Within DFT (r2SCAN), a neutral H vacancy in a sheet of LiOH (24-atom cell) is found to have a total magnetization of the cell of 1 Bohr magnetons and a largest single-site spin moment (m_max) of 0.763 Bohr magnetons.

Within DFT (PBE), Ge2BiSbTe5 (space group Cm) is found to have an average volume per atom of 33.2 Å³ per atom.

A sheet of V2F3Br3 was studied in WC, where its largest single-site spin moment (m_max) equals 1.989 Bohr magnetons.

Within DFT (PBE), Li2 Si3 Zn1 (space group P3m1, no. 156) is found to have an average volume per atom of 15.7 Å³ per atom.